When ordered Hf0.5Zr0.5O (P321) is calculated with HSE06, the energy of mixing from ZrO and HfO in the P-62m structure is 0.279 meV/atom.